{"compound": "In4SnO8", "space_group": "C2/m, #12", "system": "-2.4% uniaxial strain along [001]", "method": "PBEsol", "remark": "without LO-TO splitting", "highest zone-center phonon [cm⁻¹]": 695}